Q: What does r²SCAN give for Hf2TiS4Se2 (Cm, No. 8)?
A: The theoretical smallest direct gap is 0.565 eV.

Task: estimate the evGW0@r2SCAN result for CTe2 (Pa-3, No. 205).
Answer: theoretical smallest direct gap 2.740 eV